Within DFT (PBE), Ta2B2O7(C2O4) [Cm] is found to have a net spin moment of 0.0 Bohr magnetons per atom.
Within DFT (r2SCAN), IrPdB [Fdd2] is found to have a net spin moment of 0.0 Bohr magnetons per atom.
Nb$_4$C$_3$ [Pm$\bar{3}$m] was studied in DFT (r2SCAN), where its net spin moment equals 0.0 Bohr magnetons per atom.
YAu3 [Pmmn] was studied in DFT (r2SCAN), where its net spin moment equals 0.0 Bohr magnetons per atom.
Na2GeS3 [Cmc21] was studied in DFT (PBEsol), where its net spin moment equals 0.0 Bohr magnetons per atom.
Within r2SCAN+rVV10, Mg$_2$HfTiO$_6$ [R3] is found to have a net spin moment of 0.0 Bohr magnetons per atom.
half-Heusler TaIrGe was studied in r2SCAN+D4, where its net spin moment equals 0.0 Bohr magnetons per atom.
AgSnCl$_3$ [R3c] was studied in r2SCAN+rVV10, where its net spin moment equals 0.0 Bohr magnetons per atom.
Cs$_3$AuO [P6$_3$/mmc] was studied in DFT (r2SCAN), where its net spin moment equals 0.0 Bohr magnetons per atom.
TlSbS$_4$ [P4/nbm] was studied in rev-vdW-DF2, where its net spin moment equals 0.0 Bohr magnetons per atom.
Within r2SCAN+rVV10, Cs2AgPdI5 [Amm2] is found to have a net spin moment of 0.0 Bohr magnetons per atom.
Within DFT (r2SCAN), CuTeCl [Cmcm] is found to have a net spin moment of 0.0 Bohr magnetons per atom.